Computed values

compound & system & theory & remark & log10 of the desorption rate constant in s⁻¹ at 200 °C & log10 of the desorption rate constant in s⁻¹ at 300 °C & log10 of the desorption rate constant in s⁻¹ at 400 °C \\
\hline
Al(acac)Cl$_2$ on the Al-terminated NiAl(100) slab & acac: acetylacetonate & detailed balance with unit sticking on RPBE//rev-vdW-DF2 & the same calculation in rev-vdW-DF2 missed its lab check on binding energies; an adsorbate has partly split & 3.2 & 6.0 & 8.0 \\